Computed values

mBEEF predicts that La2Pd2Al3GaGe2 (space group C2, No. 5) (remark: doubtful: it includes the strain energy of another functional's geometry) has an enthalpy of mixing ΔH_mix from the Imm2 end members LaPdGa2Ge and LaPdAl2Ge of 13.94 meV per atom.